r²SCAN gives the Ta-Ni-Pt compound TaNiPt2 (Pmmn) a shortest Ta–Pt bond length of 2.67 Å and a shortest Ta–Ni bond length of 2.70 Å.
r²SCAN gives the Nd-Rh-Sn compound NdRhSn (P-62m) a CIE 1976 lightness of 77, a color coordinate a* of -6, a b* of 4 and a CIELAB chroma C* of 7.
HSE predicts that BaScBS4 (P21/m) has a theoretical minimum direct energy gap of 2.54 eV and a theoretical band gap in the presence of spin-orbit coupling of 2.39 eV.
r²SCAN gives NbVMo (I4mm) a N_4d(E_F) of Nb in states/(eV·Nb atom) of 0.73, a N_3d(E_F) of V in states/(eV·V atom) of 1.12 and a N_4d(E_F) of Mo in states/(eV·Mo atom) of 0.71.
r²SCAN predicts that the La-Pt-Ga compound LaPtGa3 (I-4m2) has a Ga–Ga nearest-neighbor distance of 2.52 Å, a shortest Pt–Ga bond length of 2.56 Å and a shortest La–Ga bond length of 3.29 Å.
r²SCAN gives the Ni-Zn-Ga compound Ni3ZnGa3 (Ia-3d) a bulk modulus K of 152 GPa.
r²SCAN gives K3WN3 (potassium tungsten nitride) (Cmcm) an average volume of potassium atoms by Bader partitioning of 21.1 Å^3, an average volume of tungsten atoms by Bader partitioning of 13.1 Å^3 and an average volume of nitrogen atoms by Bader partitioning of 20.8 Å^3.
r²SCAN+rVV10 predicts that C29H28O4 (I-4) has a V_zz at the O nucleus of 17.3 ×10²¹ V/m², a quadrupole asymmetry parameter for oxygen of 0.74, an O NQCC (absolute value) of 10.7 MHz and a highest nuclear quadrupole resonance frequency of oxygen of 2.96 MHz.